DFT results

* Ag2 Ba1 S1 Se1 Sn1 Te2 (P1): SCAN0 (remark: doubtful: it includes the strain energy of another functional's geometry) excess enthalpy over a mechanical mixture of P1 BaAg2SnS3Se and P1 BaAg2SnTe3Se 12.77 meV atom⁻¹